Computed values

Formula & Symmetry & Case & Theory & Remark & Result \\
\hline
GaAl$_{3}$O$_{6}$ & P$\bar{1}$ & neutral V$_\text{O}$ center, 2i site at (0.26, 0.51, 0.0), O-rich conditions & r²SCAN & - & formation energy before geometry optimization 6.24 eV; total magnetic moment change ΔM 0.0 μB \\
Sc$_{7}$SiS$_{5}$ & Cmcm & neutral V$_\text{Sc}$ center, 8f (0, 0.36, 0.54), under scandium-rich growth conditions & r²SCAN & - & formation enthalpy 1.35 eV \\
germanium & - & C$_\text{Ge}$-Si$_\text{Ge}$ & HSE06 & shallow levels aren't counted & only stable charge state 0 e \\
Tb$_{3}$WO$_{6}$(BO$_{3}$) & P6$_{3}$ & V$_\text{Tb}$ center & r2SCAN with HSE06 band edges & further charges may be stable & zero-phonon line for electron capture in charge state -2 2.77 eV; Franck-Condon shift d$_{FC}$ for capture of an electron by a center of charge -2 1.66 eV; mean phonon energy of the q → q − 1 electron-capture transition with q = -2 51 meV; lower bound on the electron–phonon coupling strength (Huang–Rhys S) for electron capture at defect charge -2 32.5; classical barrier height E$_{b}$ for radiationless electron capture at defect charge -2 0.18 eV; vertical emission energy for radiative electron capture by the -2 state 1.11 eV \\
ZnNi$_{2}$O$_{3}$(O$_{2}$) & C2/m & (20$\bar{1}$) surface, top layer O, then Ni & r²SCAN & - & mean of the two principal surface stresses (tension positive) 0.8 N/m \\
(001)-oriented NiSi$_{3}$P$_{4}$ surface & I$\bar{4}$2m & top layer a half layer of NiSi, then 2 P, from the bulk band edges & r²SCAN & - & E$_{vac}$ − E$_{VBM}$ 4.62 eV \\
Cu3Ta7O19 & P63/m & (10-10) surface, ending in half a plane of O over 3 O & r²SCAN & - & average surface energy 1.17 J/m2; E$_{SS}$ − E$_{V}$ (filled surface states) 0.34 eV; mean tensile surface stress averaged over in-plane directions 1.6 N/m \\
(100)-oriented RhSiTe surface & P2$_{1}$/c & top layer Te, then Rh, from the bulk band edges & r²SCAN & - & E$_{vac}$ − E$_{VBM}$ 5.23 eV \\
Ba2Cd2Sb3 & C2/m & (001) surface, ending in Ba over Sb, from the bulk band edges & HSE06 & - & E$_{vac}$ − E$_{VBM}$ 3.28 eV \\
stoiberite (Cu$_{5}$V$_{2}$O$_{10}$) & - & (10$\bar{2}$) surface, top layer Cu, then O, from the bulk band edges & r²SCAN & - & E$_{vac}$ − E$_{VBM}$ 6.13 eV \\
Sc(TeO$_{3}$)F & Pnna & Sb$_\text{Te}$ center, under the most favorable growth conditions for the defect & r2SCAN with HSE06 band edges & - & formation energy at the VBM for charge state +1 0.06 eV; formation energy at the VBM for charge state 0 1.32 eV; formation energy at the VBM for charge state -1 3.09 eV \\
Na$_{2}$Ge$_{3}$P$_{3}$ & C2/m & - & r2SCAN with HSE06 band edges & - & p-type doping limit above the VBM 0.01 eV; n-type doping limit below the CBM 0.41 eV \\
Ag$_{2}$BeGeS$_{4}$ & I$\bar{4}$ & S$_\text{Ge}$ center & HSE06 & - & (2−/−) charge transition level above the VBM 1.84 eV; (2−/−) charge transition level below the CBM 0.82 eV \\
Cu$_{2}$SiSeS$_{2}$ & Imm2 & Mg$_\text{Cu}$ center, under the most favorable growth conditions for the defect & r2SCAN with HSE06 band edges & - & formation energy at the VBM for charge state +1 0.30 eV; formation energy at the VBM for charge state 0 1.52 eV; formation energy at the VBM for charge state -1 2.79 eV \\
Ca$_{11}$Al$_{14}$O$_{32}$ & C2 & O$_\text{i}$ center, under the most favorable growth conditions for the defect & r2SCAN with HSE06 band edges & - & formation energy (E$_{F}$ = E$_{g}$/2) 1.47 eV \\
InAl$_2$P$_3$ & Cc & substitutional erbium impurity at the indium site, in the growth that favours it most & r2SCAN with HSE06 band edges & - & formation energy at the VBM for charge state 0 1.86 eV; formation energy at the VBM for charge state -2 7.40 eV \\
scheelite-type yttrium orthovanadate & I4$_{1}$/a & Cl$_\text{O}$ center & HSE06 & - & (0/+) charge transition level above the VBM 2.54 eV; (0/+) charge transition level below the CBM 1.86 eV \\
(100)-oriented Na$_{5}$MnO$_{4}$ surface & Pmn2$_{1}$ & top layer Na, then Na and O, from the bulk band edges & r2SCAN+U & - & E$_{vac}$ − E$_{VBM}$ 3.33 eV \\
Sc$_{4}$GeTe$_{4}$ & C2/m & neutral V$_\text{Te}$ center, 4i site at (0.4, 0, 0.6), Te-rich conditions & r2SCAN+rVV10 & - & formation enthalpy 3.14 eV \\
Ca$_{2}$VO$_{4}$Cl & Pbcm & Vac$_\text{Ca}$ center, 4d site at (0.36, 0.53, 0.25) & r2SCAN with HSE06 band edges & - & PL band width W(300 K) for electron capture by the -1 state 0.69 eV \\
(310)-oriented Sr$_{2}$LaCu$_{2}$GaO$_{7}$ surface & Ima2 & top layer Cu, then Ga & r²SCAN & - & E$_{vac}$ − E$_{F}$ 3.62 eV \\
(110)-oriented Sc$_{2}$Ti$_{2}$O$_{7}$ surface & C2/m & top layer O, then O and Sc, from the bulk band edges & HSE06 & - & conduction band minimum below the vacuum level 3.33 eV \\
LaZnPO & P4/nmm & N$_\text{O}$ center & DD-RSH-CAM & - & (−/0) charge transition level above the VBM 0.02 eV; (−/0) charge transition level below the CBM 1.72 eV \\
Ag$_{2}$SnSe$_{2}$S & Cmc2$_{1}$ & V$_\text{Se}$ center, under the most favorable growth conditions for the defect & r2SCAN+rVV10 with HSE06 band edges & further charges may be stable & formation energy (E$_{F}$ = E$_{g}$/2) 0.92 eV \\